calcium metaborate-I; an independent-particle absorption spectrum (r2SCAN+rVV10, shifted to HSE06's gap); Δn(589 nm): 0.107; index of refraction n for 589 nm light: 1.65; theoretical offset of the absorption edge above Eg: 0.25 eV
K2CuGaP2 (space group Pnma); an independent-particle absorption spectrum (r2SCAN+rVV10, shifted to HSE06's gap); Δn(589 nm): 1.767; index of refraction n for 589 nm light: 3.54; theoretical offset of the absorption edge above Eg: 0.61 eV
LiCaTeI (space group P4/mmm); an independent-particle absorption spectrum (r2SCAN+rVV10, shifted to HSE06's gap); Δn(589 nm): 0.091; index of refraction n for 589 nm light: 2.33; theoretical offset of the absorption edge above Eg: 0.02 eV
C3N4 (carbon nitride) (space group Cmcm); an independent-particle absorption spectrum (r2SCAN+rVV10, shifted to HSE06's gap); Δn(589 nm): 0.919; index of refraction n for 589 nm light: 2.25; theoretical offset of the absorption edge above Eg: 0.98 eV
HgCd2Br6 (space group P-31m); an independent-particle absorption spectrum (r2SCAN+rVV10, shifted to HSE06's gap); Δn(589 nm): 0.028; index of refraction n for 589 nm light: 2.15; theoretical offset of the absorption edge above Eg: 0.40 eV
K3Sb4O10(BO3) (space group P-1); an independent-particle absorption spectrum (r2SCAN, shifted to HSE06's gap); Δn(589 nm): 0.020; index of refraction n for 589 nm light: 1.76; theoretical offset of the absorption edge above Eg: 0.73 eV
CsGa2SbSe2 (space group P-4m2); an independent-particle absorption spectrum (r2SCAN+rVV10, shifted to HSE06's gap); Δn(589 nm): 0.060; index of refraction n for 589 nm light: 2.90; theoretical offset of the absorption edge above Eg: 0.06 eV
SbSBr (antimony sulfobromide) (space group P21/m), gap: own, wavelength: 589, thickness: 500; r2SCAN+D4; Δn(589 nm): 0.858
Li2GeSeS2 (space group Cmc21); an independent-particle absorption spectrum (r2SCAN+rVV10, shifted to HSE06's gap); Δn(589 nm): 0.106; index of refraction n for 589 nm light: 2.31; theoretical offset of the absorption edge above Eg: 0.47 eV
Ca2VN3 (space group C2/c); an independent-particle absorption spectrum (r2SCAN+rVV10, shifted to HSE06's gap); Δn(589 nm): 0.099; index of refraction n for 589 nm light: 2.72; theoretical offset of the absorption edge above Eg: 0.08 eV